DFT results

LaPO4 (P6222), neutral P interstitial, 36-atom cell, from the pure elements by DFT (r2SCAN) => defect formation enthalpy ΔHf 3.26 eV
TiCoAl4 (Amm2), point defect Al_Co[0], 36-atom host supercell, chemical potentials taken from the elemental phases by optB88-vdW (remark: doubtful: it includes the strain energy of another functional's geometry) => defect formation enthalpy ΔHf 0.96 eV
Sn3Ge5Se3Te5 (Pm), point defect Sn_i[0], 32-atom host supercell, chemical potentials taken from the elemental phases by OFR2 (remark: doubtful: it includes the strain energy of another functional's geometry) => defect formation enthalpy ΔHf 1.23 eV
Rh2PtNiAl4 (R-3m), neutral Ni-on-Pt antisite, 32-atom cell, from the pure elements by DFT-PBEsol => defect formation enthalpy ΔHf 0.76 eV
Ca2RhAl3 (R-3m), neutral Al vacancy, 24-atom cell, from the pure elements by r2SCAN+SOC => defect formation enthalpy ΔHf 1.72 eV
Ti4BN2 (Cmcm), point defect v_B[0], 42-atom host supercell, chemical potentials taken from the elemental phases by r2SCAN+D3(BJ) (remark: doubtful: it includes the strain energy of another functional's geometry) => defect formation enthalpy ΔHf 2.19 eV
In2GaP3 (Pmn21), point defect O_i[0], 24-atom host supercell, chemical potentials taken from the elemental phases by hybrid DFT (HSE06) (remark: doubtful: it includes the strain energy of another functional's geometry) => defect formation enthalpy ΔHf -1.45 eV
Y3AuAl3Si2 (P31m), point defect v_Si[0], 27-atom host supercell, chemical potentials taken from the elemental phases by r2SCAN+SOC (remark: doubtful: it includes the strain energy of another functional's geometry) => defect formation enthalpy ΔHf 1.92 eV
Fr2AgAuCl6 (I4/mmm), point defect Ag_i[0], 30-atom host supercell, chemical potentials taken from the elemental phases by r2SCAN+rVV10 (remark: doubtful: it includes the strain energy of another functional's geometry) => defect formation enthalpy ΔHf 0.65 eV
YPtAg2 (I4/mmm), point defect v_Ag[0], 36-atom host supercell, chemical potentials taken from the elemental phases by MS1 (remark: doubtful: it includes the strain energy of another functional's geometry) => defect formation enthalpy ΔHf 0.91 eV
MgHf2Pd9 (P4/mmm), point defect v_Pd[0] (site 4 of 4), 24-atom host supercell, chemical potentials taken from the elemental phases by DFT (r2SCAN) => defect formation enthalpy ΔHf 1.81 eV
Zr3InN2 (P63/mmc), point defect v_N[0], 36-atom host supercell, chemical potentials taken from the elemental phases by PET-OMat-S (machine-learned potential) => defect formation enthalpy ΔHf 3.55 eV
CaCdI4 (C2/m), neutral I-on-Ca antisite, 36-atom cell, from the pure elements by HSE06+D3(BJ) (remark: doubtful: it includes the strain energy of another functional's geometry) => defect formation enthalpy ΔHf 6.93 eV
Sr2LaInTe4 (P2/m), point defect v_Te[0] (next to 1 In, 2 La and 3 Sr), 32-atom host supercell, chemical potentials taken from the elemental phases by TM (remark: doubtful: it includes the strain energy of another functional's geometry) => defect formation enthalpy ΔHf 4.03 eV
Pb7STe6 (P-1), neutral Pb vacancy (site 1 of 4), 28-atom cell, from the pure elements by r2SCAN+rVV10 => defect formation enthalpy ΔHf 2.33 eV
Ag8Ga (I4/mmm), point defect H_i[0], gallium-rich, 27 atoms/cell by DFT-PBEsol => defect formation enthalpy ΔHf 0.53 eV
ordered W0.875Mo0.125 (R-3m), point defect v_W[0] (site 1 of 3), tungsten-rich, 32 atoms/cell by r2SCAN+SOC (remark: doubtful: it includes the strain energy of another functional's geometry) => defect formation enthalpy ΔHf 3.54 eV
Cd5HgS4Te2 (P1), point defect Hg_Te[0] (next to 3 Cd and 1 Hg), 24-atom host supercell, chemical potentials taken from the elemental phases by hybrid DFT (HSE06) => defect formation enthalpy ΔHf 2.16 eV
CdHgSeTe (P3m1), point defect Cd_Hg[0] (next to 4 Te), 48-atom host supercell, chemical potentials taken from the elemental phases by r2SCAN+D3(BJ) => defect formation enthalpy ΔHf -0.71 eV
Ba4PdZn3 (Pmm2), point defect v_Pd[0], 32-atom host supercell, chemical potentials taken from the elemental phases by WC (remark: doubtful: it includes the strain energy of another functional's geometry) => defect formation enthalpy ΔHf 2.05 eV
RaWF6 (R-3m), neutral Li interstitial, 24-atom cell, from the pure elements by PET-MAD-S 1.6 (machine-learned potential) => defect formation enthalpy ΔHf -0.75 eV
CaCoNiSi2 (I-4m2), point defect Ni_Si[0], 25-atom host supercell, chemical potentials taken from the elemental phases by r2SCAN+rVV10 => defect formation enthalpy ΔHf 1.84 eV
TiCrIr6 (P4/mmm), point defect Cr_Ti[0], 32-atom host supercell, chemical potentials taken from the elemental phases by r2SCAN+rVV10 (remark: doubtful: it includes the strain energy of another functional's geometry) => defect formation enthalpy ΔHf 2.02 eV
KNaSmNbO5 (P4/nmm), point defect v_K[0], 36-atom host supercell, chemical potentials taken from the elemental phases by DFT-PBEsol => defect formation enthalpy ΔHf 2.67 eV